Computed values

LaYO₂Te in I4mm, #107 (-1.6% biaxial strain parallel to (001)) was studied in BLYP, where its average electron effective mass equals 5.16 m_0.
Within HSE06, Nb₂O₅ in C2/m, #12 (remark: doubtful: a label or description may not fit the structure that was computed) is found to have an average electron effective mass of 0.73 m_0. As measured, Nb2O5 (α) has an electron mass of 4 m_e (oxygen-deficient, n-type, Seebeck effect).
C7H4I2Se in P21/m was studied in LDA (remark: doubtful), where its average electron effective mass equals 1.74 m_0.
Within PBEsol, MgCd₃Zn₂S₆ in P3m1, #156 (same cell size and shape as MgCd₃Zn₂Se₆) is found to have an average electron effective mass of 0.13 m_0.
Within r2SCAN, NbReSe₄ in Pm, #6 is found to have an average electron effective mass of 0.70 m_0.
Within PBEsol, Fr₂NiF₆ in Fm-3m, #225 (-0.75% biaxial strain parallel to (001)) (remark: doubtful) is found to have an average electron effective mass of 5.03 m_0.
CsGeBiBr6 in P312 was studied in PBEsol, where its average electron effective mass equals 0.62 m_0.
Within r2SCAN, SrCa₅Te₆ in C2/m, #12 (remark: doubtful) is found to have an average electron effective mass of 0.36 m_0.